DFT results

Calculations on a beryllium-on-hafnium substitution in baddeleyite-type HfO2 (total magnetic moment 0 μB for q = 0 and 1 μB for q = -1, metastable configuration at q = 0) with DD-r2SCAN (remark: it has rearranged away from the named sites; the same atoms are lower as another defect; a lower electronic state was found; one charge is never the lowest (negative U); from an extrapolated curve; such values missed their lab check) yield a relaxation energy (charge -1, from the geometry of charge 0) of 4.51 eV and a Huang Rhys factor (charge -1, from the geometry of charge 0) of 140.
Calculations on gold at an interstitial site in 4H-SiC (total magnetic moment 1 μB for q = 0 and 0 μB for q = -1, metastable configuration at q = 0) with DD-r2SCAN (remark: one charge is never the lowest (negative U); such values missed their lab check) yield a relaxation energy (charge 0, from the geometry of charge -1) of 0.49 eV, a Huang Rhys factor (charge 0, from the geometry of charge -1) of 12, an effective phonon energy (charge 0, along the 0/-1 configuration coordinate) of 35 meV, a relaxation energy (charge -1, from the geometry of charge 0) of 0.47 eV, a Huang Rhys factor (charge -1, from the geometry of charge 0) of 11 and an effective phonon energy (charge -1, along the 0/-1 configuration coordinate) of 37 meV.
With DD-r2SCAN, we obtain for interstitial C in wurtzite AlN [P63mc] (net spin 1 μB at charge -1 and 0 μB at charge -2, in a metastable form at charge -1) (remark: such values missed their lab check) a relaxation energy (charge -1, from the geometry of charge -2) of 1.00 eV, a Huang Rhys factor (charge -1, from the geometry of charge -2) of 14, an effective phonon energy (charge -1, along the -1/-2 configuration coordinate) of 65 meV, a relaxation energy (charge -2, from the geometry of charge -1) of 1.02 eV, a Huang Rhys factor (charge -2, from the geometry of charge -1) of 14 and an effective phonon energy (charge -2, along the -1/-2 configuration coordinate) of 65 meV.
With HSE06, we obtain for a ruthenium-on-zirconium substitution in baddeleyite (ZrO2) (total magnetic moment 1 μB for q = -3 and 0 μB for q = -4, metastable configuration at q = -3) (remark: one charge is never the lowest (negative U); a lower electronic state was found; such values missed their lab check) a relaxation energy (charge -3, from the geometry of charge -4) of 1.69 eV and a relaxation energy (charge -4, from the geometry of charge -3) of 1.60 eV.
With r2SCAN, we obtain for a vacancy of Si next to interstitial O in diamond cubic Si [Fd-3m] (net spin 1 μB at charge +1 and 0 μB at charge 0) (remark: a lower electronic state was found; one charge would lose its carrier to a band; from an extrapolated curve; such values missed their lab check) a relaxation energy (charge +1, from the geometry of charge 0) of 0.37 eV and a Huang Rhys factor (charge +1, from the geometry of charge 0) of 24.
With HISS, we obtain for a selenium-on-oxygen substitution in indium gallium zinc oxide InGaZnO4 [P2/m] (with an ordered cation distribution, O site with local environment 1 Ga + 3 In, mean neighbour distance 2.15 Å, net spin moment 0 μB when the charge is +6 and 1 μB when it is +5, in a metastable geometry when it is +6) (remark: it has rearranged away from the named sites; the same atoms are lower as another defect; one charge is never the lowest (negative U); an unsure charge correction; from an extrapolated curve; such values missed their lab check) a relaxation energy (charge +5, from the geometry of charge +6) of 2.64 eV.
With DD-r2SCAN, we obtain for iron at an interstitial site in beta-Si3N4 (total magnetic moment 3 μB for q = -1 and 2 μB for q = -2, metastable configuration at q = -2) (remark: such values missed their lab check) a relaxation energy (charge -1, from the geometry of charge -2) of 0.77 eV, a Huang Rhys factor (charge -1, from the geometry of charge -2) of 16, an effective phonon energy (charge -1, along the -1/-2 configuration coordinate) of 38 meV, a relaxation energy (charge -2, from the geometry of charge -1) of 0.63 eV, a Huang Rhys factor (charge -2, from the geometry of charge -1) of 13 and an effective phonon energy (charge -2, along the -1/-2 configuration coordinate) of 36 meV.
With DD-r2SCAN, we obtain for a silicon vacancy in alpha-quartz SiO2 (total magnetic moment 1 μB for q = -3 and 0 μB for q = -4, metastable configuration at q = -4) (remark: an unsure charge correction; such values missed their lab check) a relaxation energy (charge -3, from the geometry of charge -4) of 1.42 eV and a relaxation energy (charge -4, from the geometry of charge -3) of 2.11 eV.
With r2SCAN, we obtain for substitutional aluminum in cubic diamond (C) (total magnetization (μB): 1 for q = 0, 0 for q = -1) (remark: such values missed their lab check) a relaxation energy (charge 0, from the geometry of charge -1) of 0.05 eV, a Huang Rhys factor (charge 0, from the geometry of charge -1) of 0.50, an effective phonon energy (charge 0, along the 0/-1 configuration coordinate) of 105 meV, a relaxation energy (charge -1, from the geometry of charge 0) of 0.09 eV, a Huang Rhys factor (charge -1, from the geometry of charge 0) of 0.75 and an effective phonon energy (charge -1, along the 0/-1 configuration coordinate) of 122 meV.
With DD-r2SCAN, we obtain for an antimony-on-nitrogen substitution in gallium nitride GaN (total magnetization (μB): 2 for q = +2, 1 for q = +1) (remark: the spin is unsure; such values missed their lab check) a relaxation energy (charge +2, from the geometry of charge +1) of 0.47 eV, a Huang Rhys factor (charge +2, from the geometry of charge +1) of 13, an effective phonon energy (charge +2, along the +2/+1 configuration coordinate) of 29 meV, a relaxation energy (charge +1, from the geometry of charge +2) of 0.53 eV, a Huang Rhys factor (charge +1, from the geometry of charge +2) of 14 and an effective phonon energy (charge +1, along the +2/+1 configuration coordinate) of 32 meV.
With HSE06, we obtain for an oxygen-on-nitrogen substitution in zincblende BN (total magnetization (μB): 0 for q = +1, 1 for q = 0) (remark: one charge is never the lowest (negative U); such values missed their lab check) a relaxation energy (charge +1, from the geometry of charge 0) of 1.02 eV, a Huang Rhys factor (charge +1, from the geometry of charge 0) of 12, an effective phonon energy (charge +1, along the +1/0 configuration coordinate) of 75 meV, an effective phonon energy (charge 0, along the +1/0 configuration coordinate) of 61 meV and an emission width at 0 K (hole capture at charge 0) of 0.59 eV.
With HISS, we obtain for an oxygen divacancy in beta-Ga2O3 [C2/m] (3-fold Ga-coordinated O site (mean distance 1.91 Å) and 3-fold Ga-coordinated O site (mean distance 1.87 Å), total magnetic moment 1 μB for q = +3 and 0 μB for q = +2, metastable configuration for q = +3) (remark: one charge is never the lowest (negative U); the pair isn't bound at some charges; such values missed their lab check) a relaxation energy (charge +3, from the geometry of charge +2) of 1.43 eV, a Huang Rhys factor (charge +3, from the geometry of charge +2) of 62, an effective phonon energy (charge +3, along the +3/+2 configuration coordinate) of 19 meV, a relaxation energy (charge +2, from the geometry of charge +3) of 1.78 eV, a Huang Rhys factor (charge +2, from the geometry of charge +3) of 60 and an effective phonon energy (charge +2, along the +3/+2 configuration coordinate) of 26 meV.